{"compound": "(0001)-oriented GaN with NH2 (θ = 0.75) and NH3 (θ = 0.25) preadsorbed on separate top Ga atoms, plus HCl adsorbed at an areal density of 7.6 × 10¹⁴ cm⁻²", "system": "1.05 nm² surface cell", "method": "r2SCAN+rVV10", "remark": "a rebuilt layer, which a real surface needn't reach; the polar slab has an unscreened field", "mean Bader charge (added H bonded to 1 N) [e]": 0.43, "mean H-N bond length (added H bonded to 1 N) [Å]": 1.027}
{"compound": "clean hexagonal La2O3(0001) after uptake of 11.6 HCl/nm²", "system": "1.20 nm² surface cell", "method": "r2SCAN+rVV10", "remark": "a rebuilt layer, which a real surface needn't reach", "mean Bader charge (added Cl bonded to 2 La) [e]": -0.76, "mean Cl-La bond length (added Cl bonded to 2 La) [Å]": 2.953}